According to r²SCAN, SnFe₂Ge (P4/nmm, No. 129) has a mass density of 7.33 g/cm^3, an E_compound − E_competing phases of 120 meV per atom, a cohesive energy of 4.05 eV per atom and an electronic density of states at the Fermi level N(EF) of 0.67 per eV per atom.
At the r²SCAN level, VTiBa₂O₆ (I4₁/amd, No. 141) shows a maximum magnetic moment on an individual atom of 0.81 μ_B, a Js of 0.09 T and a FM stabilisation energy against the most favourable competing order of 2 meV per magnetic atom.